Task: estimate the ωB97X-D3(BJ) result for gaseous POCl2⁺ (singlet, cation of: dichlorooxophosphorus).
Answer: zero-point energy E<sub>ZP</sub> 0.226 eV

Task: estimate the transition-state theory on HSE06-D3(BJ)//r2SCAN+rVV10 with a ωB97M-V cluster correction result for the etch step (*Si)2(*SiH)Si(NH2) + H2O(g) → (*Si)2(*SiH)Si(OH) + NH3(g) (H2O replacing NH2) on Si(100)-(2×1), with one NH2 and one H on each dimer, and every NH2 on the same side of the row (1.18 nm² cell) (remark: r2SCAN+rVV10 missed its lab check on barriers).
Answer: log10 of the forward rate per vacant site (s⁻¹) from the gas at a reactant partial pressure of 1 Torr and 25 °C -6.5, log10 of the forward rate per vacant site (s⁻¹) from the gas at a reactant partial pressure of 1 Torr and 250 °C -3.2, log10 of the forward rate per vacant site (s⁻¹) from the gas at a reactant partial pressure of 1 Torr and 600 °C -1.4, log10(k/s⁻¹) for barrier crossing from the adsorbed state at 25 °C -3.8, log10(k/s⁻¹) for barrier crossing from the adsorbed state at 250 °C 2.6 and log10(k/s⁻¹) for barrier crossing from the adsorbed state at 600 °C 5.9

Q: What does r2SCAN + T-matrix and Boltzmann transport give for substitutional C on the Ga site (C<sub>Ga</sub>) in zinc blende GaP (No. 216) (q = +1, n<sub>def</sub> = 1 × 10²⁰ cm⁻³, no scattering by free carriers) (remark: this method missed its lab check on dopants that give free carriers; the defect's scattering is probably a little low)?
A: The relative decrease in lattice thermal conductivity κ<sub>L</sub> at 300 K is 44 % and the increase in inverse thermal conductivity at 300 K is 7.5 m K/kW.

Q: What does B2GP-PLYP-D3(BJ)//ωB97X-D3(BJ) give for the negative-ion formation pathway Ag(OH) + e⁻ → OH⁻ + Ag in the gas phase (remark: not checked against measurements)?
A: The thermochemical threshold at 0 K is 0.57 eV.

Q: What does optB88-vdW//rev-vdW-DF2 give for NH<sub>3</sub>* dissociation to NH<sub>2</sub>* and H* on the Ir(111) surface with 1.2 preadsorbed EtCp ligands per nm² (lateral cell area: 1.61 nm²) (remark: not checked against measurements)?
A: The ΔE<sub>rxn</sub> (species adsorbed separately) is 0.47 eV.

Task: estimate the PBE0-D3(BJ) on r2SCAN+rVV10 geometries result for the reaction Si-O + CH3OH → Si-OCH3 + H-O of one molecule with one Si-O bond in glassy SiO<sub>2</sub> (for one representative 1.61 Å Si–O bond, attacked Si coordinated by 4 O, leaving O by 2 Si, Si–O–Si angle 158°) (remark: a learned potential made the glass).
Answer: theoretical Γ-point band gap of the cell before the molecule is introduced 8.24 eV, theoretical Γ-point band gap of the supercell in the pre-reaction complex 6.57 eV, theoretical HOMO–LUMO gap of the transition-state cell at Γ 7.35 eV and theoretical E<sub>g</sub> (supercell, Γ, product state) 7.83 eV

Q: What does r2SCAN+rVV10 give for wurtzite AlN alloyed with Mg and Zr at 4.17% and 4.17% of the cation sites, respectively (cell and ions relaxed to zero stress, single Al<sub>44</sub>Mg<sub>2</sub>Zr<sub>2</sub>N<sub>48</sub> SQS cell) (remark: not checked against measurements)?
A: The lattice parameter a is 3.138 Å and the cell parameter c is 4.992 Å.

Q: What does HSE06 at r2SCAN's lattice give for interstitial N in monoclinic HfO2 (P21/c) (charge +1, C1 symmetry)?
A: The shortest N–O bond length at the defect is 1.437 Å.

Task: estimate the scalar-relativistic CCSD(T) result for an isolated neutral Cr–Ba atom pair (energies in the center-of-mass system, collision at zero impact parameter, lowest state found) (remark: not checked against measurements; less sure, as one determinant describes the pair poorly).
Answer: internuclear separation at closest approach for E = 3 eV 1.987 Å and internuclear separation at closest approach for E = 10 eV 1.675 Å

Task: estimate the harmonic transition-state theory on optB88-vdW//rev-vdW-DF2 result for the reaction CH3N(C)CH3* → CH3N(C)CH2* + H* on Cu(111) (remark: the same calculation in rev-vdW-DF2 missed its lab check on barriers).
Answer: log10 k<sub>fwd</sub> (s⁻¹) at 200 °C -4.1, log10 k<sub>fwd</sub> (s⁻¹) at 300 °C -1.3, log10 k<sub>fwd</sub> (s⁻¹) at 400 °C 0.7 and log10 of the backward rate constant in site⁻¹ s⁻¹ at 300 °C and unit coverages 8.4

Q: What does PBE0-D3(BJ)//ωB97X-D3(BJ) give for the gas-phase ion-pair formation e⁻ + SiMe3(O2CH) → SiMe2(O2CH)⁺ + CH3⁻ + e⁻ (remark: not checked against measurements)?
A: The thermochemical threshold at 0 K is 9.64 eV.

Q: What does r2SCAN-D4//ωB97X-D3(BJ) give for the gas-phase reaction MoOF4 + Si(OH)2(OSiH3)2 → Mo(OSi(OH)(OSiH3)2)(OH)F4 (second reactant: a molecular model of a geminal silanol; surface modeled: silica) (remark: not checked against measurements)?
A: The Δ<sub>r</sub>H(298 K) is -10.0 kJ/mol.

Q: What does r2SCAN+rVV10 give for interstitial Mn inside the layer in free-standing monolayer 2H-WSe2?
A: The stable defect charge q (E<sub>F</sub> = midgap) is 0.00 e.

Task: estimate the r2SCAN (VASP) result for substitutional Y on the Ga sublattice at an anti-phase boundary on (110) in cubic GaAs (No. 216) (translated along the interface relative to the ideal geometry, total charge 0) (remark: not checked against measurements; the reference site may not be converged).
Answer: ΔE<sub>seg</sub> (site adjacent to the fault plane, nearest position, negative = segregation favored) 0.680 eV and E<sub>seg</sub> at the most stable site near the fault, negative for binding -0.180 eV

Q: What does HSE06 on r2SCAN geometries give for an O atom (bonded to 2 In, 1 Ga and 1 Zn; 2.69 Å from the defect) at interstitial H (charge +1; as a hydroxyl; nearest metals Ga at 2.3 Å, Zn at 2.5 Å, In at 2.5 Å, Ga at 2.6 Å and Zn at 2.9 Å) in amorphous oxide with a metal composition of In:Ga:Zn = 2:1:2 (remark: such values missed their lab check; a learned potential made the glass)?
A: The ¹⁷O quadrupolar coupling constant C_Q is 2.63 MHz.

Q: What does rev-vdW-DF2 give for tmeda adsorbed on Al/Co-terminated CoAl(110) (tmeda: tetramethylethylenediamine)?
A: The minimum bond length from adsorbed-species nitrogen to surface aluminum is 2.35 Å, the largest C-N bond length inside the adsorbate is 1.49 Å and the C–C bond length in the adsorbate is 1.52 Å.

Task: estimate the PBE0-D3(BJ)//ωB97X-D3(BJ) result for the gas-phase dissociation APTES → CH3CH2OSi(CH2CH2)(OCH2CH3)2 + CH2NH2 (parent molecule: (3-aminopropyl)triethoxysilane) (remark: not checked against measurements).
Answer: BDE(0 K) 3.23 eV

Q: What does rev-vdW-DF2 give for an ordered monolayer of the phosphonic acid C18H39O3P (R-PO(OH)2 → RPO3* + H2, R = octadecyl) on Mo(110) (clean surface) (areal density 3.58 nm⁻², 1-molecule supercell) (remark: not checked against measurements)?
A: The reaction energy per molecule relative to the uncoated surface and gas-phase molecules (negative = favorable) is -4.78 eV, the reaction energy per unit area relative to the uncoated surface and gas-phase molecules (negative = favorable) is -17.1 eV/nm² and the work function of the bare surface is 4.82 eV.

Q: What does RPBE//r2SCAN+rVV10 give for the reaction MgBr2* → Mg vacancy + MgBr2(g) at a top Mg atom (originally bonded to 5 F) on MgF<sub>2</sub>(110) slab (A = 1.58 nm² per surface cell) (remark: not checked against measurements; a state may be metastable)?
A: The etch product desorption energy is 1.95 eV.

Q: What does HSE06-D3(BJ)//r2SCAN+rVV10 give for the ligand transfer F* + Si(CH3)3(NMe2) → NMe2* + SiF(CH3)3, which hands NMe2 to a top Zn atom (originally bonded to 4 F and 1 O) on surface-fluorinated wurtzite ZnO(10-10), θ(F) = 11.9 nm⁻² (A = 1.34 nm² per surface cell) (remark: r2SCAN+rVV10 missed its lab check on barriers; a higher saddle may lie on the way; a spin crossing wasn't calculated; the barrier may be largely the molecule's release from another site; the path was followed in a higher electronic state; the surface is metastable, as it has a lower form)?
A: The intrinsic barrier from the adsorbed state is 1.56 eV and the E<sub>TS</sub> relative to the separated reactants is 0.02 eV.

Task: estimate the B2GP-PLYP-D3(BJ)//ωB97X-D3(BJ) result for gaseous TiF2Cl (name: chlorodifluorotitanium) (remark: not checked against measurements).
Answer: IP_ad 9.19 eV and electron affinity at the fixed neutral geometry 1.02 eV

Task: estimate the ωB97X-D3(BJ) result for the reactant complex of the gas-phase oxidative addition Co(CH2CHCH2)(CO)2 + Si2H6 → Co(CH2CHCH2)(SiH3)2(CO)2 (singlet).
Answer: d(Si–Si) of the breaking bond 2.33 Å, MBO of the breaking Si–Si bond 0.92, Co–Si bond length (shorter bond formed by the reaction) 2.30 Å, bond order from Mayer analysis of the shorter Co–Si bond formed on going from reactants to products 0.65, Co–Si distance for the longer bond formed in the reaction 3.72 Å and Co–Si bond order (Mayer) for the longer of the bonds formed in the reaction 0.05

Task: estimate the DFT-HSE06 result for a single gallium atom adsorbed on a suspended GaS monolayer (remark: not checked against measurements).
Answer: binding energy of the free neutral atom to the sheet (positive if bound) 0.55 eV

Q: What does r2SCAN+rVV10//rev-vdW-DF2 give for the reaction Ni(PF3)4(g) + Al(CH3)3(g) → NiAl(s) + 4 PF3(g) + 3/2 C2H6(g) (remark: this method missed its lab check, putting depositions too far uphill)?
A: The electronic energy of reaction is 0.33 eV, the reaction Gibbs energy at 200 °C with all gaseous species at partial pressures of 1 bar is -2.01 eV, the reaction Gibbs energy at 300 °C with all gaseous species at partial pressures of 1 bar is -2.46 eV and the reaction Gibbs energy at 400 °C with all gaseous species at partial pressures of 1 bar is -2.90 eV.